First-principles data

| formula | functional | remark | formation energy relative to CH4(g) and H2(g) [eV] |
|---|---|---|---|
| CH3C(CH)C(CH2)CH3 on the (10-11) surface of ruthenium | r2SCAN+rVV10//rev-vdW-DF2 | the same calculation in rev-vdW-DF2 missed its lab check | 3.63 |